DFT results

CeSr2F8 (#121)
functional: r2SCAN + spin-orbit coupling
valence spin splitting: 1 meV
conduction spin splitting: 8 meV

Sb3O13P3 (#11)
functional: r2SCAN + spin-orbit coupling
valence spin splitting: 0.00 meV
valence spin splitting coefficient α: 0.00 eV Å
conduction spin splitting: 0.00 meV
conduction spin splitting coefficient α: 0.00 eV Å

Li3LuP2 (P-3m1)
functional: r2SCAN + spin-orbit coupling
valence spin splitting: 0.00 meV
valence spin splitting coefficient α: 0.00 eV Å
conduction spin splitting: 0.00 meV
conduction spin splitting coefficient α: 0.00 eV Å

SrCa2CdF8 (Pmmm)
functional: r2SCAN + spin-orbit coupling
valence spin splitting: 0.00 meV
valence spin splitting coefficient α: 0.00 eV Å
conduction spin splitting: 0.00 meV
conduction spin splitting coefficient α: 0.00 eV Å

PdAg2BaF6 (#12)
functional: r2SCAN + spin-orbit coupling
valence spin splitting: 0.00 meV
valence spin splitting coefficient α: 0.00 eV Å
conduction spin splitting: 0.00 meV
conduction spin splitting coefficient α: 0.00 eV Å

MgNa6H8 (#225)
functional: r2SCAN + spin-orbit coupling
valence spin splitting: 0.00 meV
valence spin splitting coefficient α: 0.00 eV Å
conduction spin splitting: 0.00 meV
conduction spin splitting coefficient α: 0.00 eV Å

BiSr3N (#221)
functional: r2SCAN + spin-orbit coupling
valence spin splitting: 0.00 meV
valence spin splitting coefficient α: 0.00 eV Å
conduction spin splitting: 0.00 meV
conduction spin splitting coefficient α: 0.00 eV Å

Ag2RaGeSe4 (#23)
functional: r2SCAN + spin-orbit coupling
valence spin splitting: 0.00 meV
conduction spin splitting: 1 meV
conduction spin splitting coefficient α: 0.05 eV Å